Within PET-OMat-S+D3(BJ) (machine-learned potential), the v_Te× defect (site 5 of 8) in Sb₆SeTe₈ (P1, triclinic) (30-atom cell, μi = μi(pure element)) is found to have a defect formation enthalpy ΔHf of 1.40 eV.

Within GGA-PBE, the v_C× defect (next to 3 Mo and 3 W) in W₂MoC₃ (P-6m2, hexagonal) (24-atom cell, μi = μi(pure element)) is found to have a defect formation enthalpy ΔHf of 2.60 eV.

A neutral Si vacancy in Si2N2O (Cmc21) (30-atom cell, from the pure elements) was studied in r2SCAN meta-GGA (remark: doubtful: it includes the strain energy of another functional's geometry), where its defect formation enthalpy ΔHf equals 13.11 eV.

Within r2SCAN meta-GGA, the Hᵢ× defect in AgO (silver monoxide) (P4₂/mmc, tetragonal) (in the oxygen-rich limit, using a cell of 32 atoms) (remark: doubtful: it includes the strain energy of another functional's geometry) is found to have a defect formation enthalpy ΔHf of -0.67 eV.

The v_H× defect in ε-hafnium dihydride (I4/mmm, tetragonal) (in the hydrogen-rich limit, using a cell of 24 atoms) was studied in GGA-PBE (remark: doubtful: it includes the strain energy of another functional's geometry), where its defect formation enthalpy ΔHf equals 0.60 eV.

Within MACE-MPA-0+D3(BJ) (machine-learned potential), the v_Sn× defect in Sn₃SSe₅ (P31m, trigonal) (27-atom cell, μi = μi(pure element)) (remark: doubtful: the cell, or its vacuum, may be too small for this result) is found to have a defect formation enthalpy ΔHf of 2.84 eV.

The Oᵢ× defect in Mn₅O₈ (C2/m, monoclinic) (in the manganese-rich limit, using a cell of 26 atoms) was studied in GGA-PBE (remark: doubtful: this method may have relaxed the cell to another structure than the given one), where its defect formation enthalpy ΔHf equals 4.84 eV.

Within PBE+D3, the Br_Se× defect in SbSeBr (antimony selenobromide) (Pnma, orthorhombic) (24-atom cell, μi = μi(pure element)) (remark: doubtful: it includes the strain energy of another functional's geometry) is found to have a defect formation enthalpy ΔHf of 0.37 eV.

The v_Hf× defect (site 2 of 2) in GeHf₃O₈ (P-4m2, tetragonal) (24-atom cell, μi = μi(pure element)) was studied in MACE-MPA-0 (machine-learned potential), where its defect formation enthalpy ΔHf equals 16.22 eV.

The v_Te× defect (next to 3 Ga) in Ge₂SbGaTe₅ (P3m1, trigonal) (36-atom cell, μi = μi(pure element)) was studied in GGA-PBE (remark: doubtful: it includes the strain energy of another functional's geometry), where its defect formation enthalpy ΔHf equals 0.74 eV.

Within GGA-PBE, the v_Cd× defect in CdMgS₂ (P3m1, trigonal) (36-atom cell, μi = μi(pure element)) is found to have a defect formation enthalpy ΔHf of 4.21 eV.

Within r2SCAN meta-GGA, the As_In× defect in Mo₆InAs (Pm-3, cubic) (32-atom cell, μi = μi(pure element)) is found to have a defect formation enthalpy ΔHf of -0.51 eV.